DFT results

Compound; System; Method; Remark; ¹⁷O Fermi contact term [MHz]; ¹⁷O hyperfine coupling A_xx (smallest-magnitude principal value) [MHz]; ¹⁷O hyperfine principal value (intermediate in magnitude) [MHz]; Oxygen-17 principal hyperfine parameter A of largest magnitude [MHz]
amorphous Ga2O3 (a-Ga2O3); "O atom (neighbours Ga at 1.86 Å (which has 3 O), Ga at 1.88 Å (5 O), Ga at 1.91 Å (4 O); 2.6 Å from the defect) at an O vacancy holding one H (charge 0; as H on metal; the missing O was bonded to 3 Ga; nearest metals Ga at 1.9 Å, Ga at 2.0 Å, Ga at 3.0 Å, Ga at 3.0 Å and Ga at 3.0 Å)"; LAK on r2SCAN geometries; "not checked against measurements; a learned potential made the glass; this form is never the stable one in HSE06"; -100; -88.0; -89.0; -123
amorphous gallium-zinc oxide (1:1 Ga:Zn); "O atom (neighbours Ga at 1.85 Å (which has 3 O), Ga at 1.90 Å (4 O), Zn at 1.96 Å (4 O); 3.06 Å from the defect) at an O vacancy (charge +1; the missing O was bonded to 1 Ga and 3 Zn; nearest metals Ga at 1.8 Å, Zn at 2.1 Å, Zn at 2.7 Å, Ga at 2.8 Å and Zn at 3.1 Å)"; HSE06 on r2SCAN geometries; "not checked against measurements; a learned potential made the glass; this form is never the stable one in HSE06"; -44.8; -32.7; -33.4; -68.2